Simulation summary

| Compound | Symmetry | System | Theory | Remark | Result |
|---|---|---|---|---|---|
| monoclinic Hf5TaC6 | C2/m | dilute Al impurity | r2SCAN | it replaces Hf | heat of solution at saturation 1.71 eV; change of volume -4.1 Å³ per solute atom |
| rock-salt TiN | Fm-3m | dilute Zr solute on Ti's site | r2SCAN | - | heat of solution at saturation 0.57 eV; change of volume 5.8 Å³ per solute atom |
| cubic Ti3NbN4 | Pm-3m | dilute Si impurity | r2SCAN | it replaces Nb | heat of solution at saturation 1.66 eV; change of volume -6.8 Å³ per solute atom |
| HfCoSi | Pnma | dilute Mn solute | r2SCAN | it replaces Co | heat of solution at saturation 0.34 eV; change of volume 2.8 Å³ per solute atom; solute moment -2.5 μB |
| Ta4AlC3 MAX phase | - | dilute Ga impurity | r2SCAN | it replaces Al | heat of solution at saturation 0.02 eV; change of volume -0.8 Å³ per solute atom |
| four-layer hexagonal BaRuO3 | - | dilute Pt impurity | r2SCAN | it replaces Ru | heat of solution at saturation 0.61 eV; change of volume 3.0 Å³ per solute atom |
| tetragonal ZrSiSe | P4/nmm | dilute B_Se | r2SCAN | - | heat of solution at saturation 2.65 eV; change of volume -7.2 Å³ per solute atom |
| Li15Pd4 | I-43d | dilute Au solute | r2SCAN | it replaces Pd | heat of solution at saturation 0.03 eV; change of volume 3.2 Å³ per solute atom |
| tetragonal Ce2PtIn8 | P4/mmm | dilute Cu impurity | r2SCAN | it replaces Pt | heat of solution at saturation 0.10 eV; change of volume -1.3 Å³ per solute atom |
| BaAg2Sn2 | I4/mmm | dilute Al solute | r2SCAN | it replaces Ag | heat of solution at saturation 0.10 eV; change of volume 0.3 Å³ per solute atom |
| eta′-Cu6Sn5 | - | dilute Se impurity | r2SCAN | it replaces Sn | heat of solution at saturation 0.92 eV; change of volume -1.3 Å³ per solute atom |
| orthorhombic Zr3CuO | Cmcm | dilute Co impurity | r2SCAN | it replaces Cu | heat of solution at saturation -0.07 eV; change of volume -2.8 Å³ per solute atom |
| rhombohedral SrAg4Sb2 | R-3m | dilute Pt impurity | r2SCAN | it replaces Ag | heat of solution at saturation 1.09 eV; change of volume -4.5 Å³ per solute atom |
| Ti4GeSi3 | P21/m | dilute Te solute | r2SCAN | it replaces Si | heat of solution at saturation 2.43 eV; change of volume 11.4 Å³ per solute atom |
| oP10-CrB4 | - | dilute Cu impurity | r2SCAN | it replaces Cr | heat of solution at saturation 2.77 eV; change of volume 1.5 Å³ per solute atom |
| SrRuO3 | Pnma | dilute Cr solute | r2SCAN | it replaces Ru | heat of solution at saturation 0.13 eV; change of volume -3.6 Å³ per solute atom; solute moment -2.2 μB |
| B1 HfN | - | dilute Cu impurity | r2SCAN | it replaces Hf | heat of solution at saturation 2.16 eV; change of volume -1.2 Å³ per solute atom |
| In2SbAs | P-4m2 | dilute Sc solute | r²SCAN+rVV10 | it replaces In | heat of solution at saturation 1.53 eV; change of volume -0.3 Å³ per solute atom |
| orthorhombic Sc3Fe2Si3 | Cmcm | dilute P impurity | r2SCAN | it replaces Si | heat of solution at saturation 0.30 eV; change of volume -4.1 Å³ per solute atom |
| rhombohedral Ti5Si | R32 | dilute Sb impurity | r2SCAN | it replaces Si | heat of solution at saturation 0.11 eV; change of volume 9.4 Å³ per solute atom |
| cubic Tm6Cu16Al7 | Fm-3m | dilute Si impurity | r2SCAN | it replaces Al | heat of solution at saturation 0.20 eV; change of volume -3.9 Å³ per solute atom |
| tetragonal Nb5Ge3 | I4/mcm | dilute Y impurity | r2SCAN | it replaces Nb | heat of solution at saturation 1.48 eV; change of volume 9.4 Å³ per solute atom |
| cubic Ni3Si | Pm-3m | dilute P impurity | r2SCAN | it replaces Si | heat of solution at saturation 0.67 eV; change of volume -0.4 Å³ per solute atom |
| chi-WCo3 | - | dilute Fe impurity | r2SCAN | it replaces Co | heat of solution at saturation 0.80 eV; change of volume 1.6 Å³ per solute atom; solute moment 2.4 μB |